Within r2SCAN+SOC, tetragonal RhThSi$_3$ [I4mm, no. 107] is found to have an average DOS within approximately ±0.4 eV of the Fermi level of 0.333 states/eV per atom.